DFT results

With SG4, we obtain for the (11-20) face of NiAs-type niobium monosulfide (t_film = 6.5 Å) a work function of 3.87 eV.